Simulation summary

We ran DFT-PBEsol on the band of the umbrella of CH3 bonded to N (2 modes per cell) at the reacting site after the step SiMe3(NMe2) → SiMe3* + NMe2* on p(2×2) buckled-dimer reconstruction of clean Ge(100) (1.3 nm² surface cell) (remark: not checked against measurements; the product may have lower forms; rough, from few k-points) and found that its IR intensity per cell summed over both in-plane directions is 37 km/mol. When the reaction CH2CH(CH2)N* → CH2CHCH2* + N* on Al-terminated NiAl(100) is calculated with harmonic transition-state theory on RPBE//rev-vdW-DF2, the log10(k1/s⁻¹), forward step, T = 200 °C is 2.0, the log10(k1/s⁻¹), forward step, T = 300 °C is 4.1, the log10(k1/s⁻¹), forward step, T = 400 °C is 5.5 and the common logarithm of the rate constant of the back reaction in s⁻¹ per site, at 300 °C and unit coverages is 0.3. We ran PBEsol ΔSCF on r²SCAN+rVV10 geometries on a surface Ta atom (bonded to 10 Ta, and to C and F of the adsorbate; 0.1 Å above the adsorbate-free surface's top heavy atom; one of 3 alike) beside reacted hexafluorobutadiene (split into 4 × F (on Ta) and C4F2 (on Ta)) on pristine tantalum (110) substrate (at a coverage of 0.81/nm²) (remark: its lab check passed, but had no case like this; other products may be lower) and found that its EB(Ta 4f7/2) (EF = 0, calibrated to one experimental line) is 22.24 eV and its tantalum 4f7/2 core-electron binding energy shift (ΔCEBE) from the same level in the substrate is 0.68 eV. When Mn substituting for Al at the coincidence interface of Al3Sc(111) with Ti(0001) (one solute atom per 0.87 nm², matched at 1:4 surface cells, rotated by 0°, Ti strained by -1.6% and -1.6%) is calculated with DFT-PBEsol (remark: not checked against measurements; an idealized interface, with no sites tried inside the Ti), the solute segregation energy to the energetically preferred site from a substitutional site in bulk Al3Sc (negative if bound) is 0.16 eV. We ran DFT (r2SCAN) on BP (F-43m) at 6.25% Si occupancy of the P site (2.7×10²¹ Si atoms per cm³) (non-SOC calculation, ordered array of neutral impurities, host at its undoped r2SCAN lattice constants) (remark: the same calculation in HSE06 missed its lab check) and found that its hole optical effective mass is 0.460 m0 and its unscreened free-carrier plasma energy is 2.83 eV. When an O vacancy near the interface of orthorhombic HfO2(100) on amorphous SiO2 (5.9 Å into the amorphous SiO2 from interface 2, at a site bonded to 2 Si, Fermi level at the VBM of orthorhombic HfO2, against O2 molecules) is calculated with HISS (remark: one site in one model; not checked against measurements), the E_f (q = +2) is 1.16 eV, the E_f (q = +1) is 4.13 eV and the E_f (q = 0) is 5.45 eV. When the band of the rock of CH3 bonded to three Ru (the higher in wavenumber of 2 such; one mode per cell) at the reacting site before the step Me* + H* → CH4 (earlier: CH4 dissociates at a bond to H) on pristine Ru(0001) slab (1.0 nm² surface cell) is calculated with r²SCAN+rVV10 (remark: such values missed their lab check in r2SCAN+rVV10), the harmonic wavenumber is 534 cm-1 and the harmonic band position after H → D exchange is 405 cm-1. We ran DFT (r2SCAN) on Cl on O's site in amorphous In-Ga-Zn oxide (In:Ga:Zn = 1:4:1) (mean over sites) (remark: a learned potential made the glass; not checked against measurements; the sites that gave a value needn't be typical) and found that its O-vacancy filling reaction energy vs. ½Cl2 (q_empty = 0, q_filled = +1, EF at CBM, favorable below zero) is -2.04 eV and its O-vacancy filling reaction energy vs. ½Cl2 (q_empty = +2, q_filled = +1, EF at CBM, favorable below zero) is -2.12 eV.